Computed values

Within PBE, a neutral missing Hf atom in a sheet of HfSe2 (hafnium diselenide) (under +1% of biaxial strain in its plane, 36-atom cell) (remark: doubtful: the moment doesn't fit the electron count, so bands are partly filled on this k-mesh) is found to have a M_tot per cell of 1.5 μ_B and a maximum site-projected spin moment of 0.229 μ_B. A neutral N interstitial in TiW [P21/m] (32-atom cell, Ti-rich) was studied in PET-OMAD-S (machine-learned potential), where its defect formation enthalpy ΔHf equals -2.88 eV.